Calculated properties

With GFN1-xTB (tight binding), we obtain for Ag1 Cu2 I4 (No. 111) (-2.4% (001) biaxial strain) a lowest optical phonon frequency at Γ (imaginary shown as negative) of 49.86 cm⁻¹.
Calculations on Ca2Au4ZnGaIn2 (C222) with MACE-MPA-0 (machine-learned potential) yield a lowest optical phonon frequency at Γ (imaginary shown as negative) of 27.93 cm⁻¹.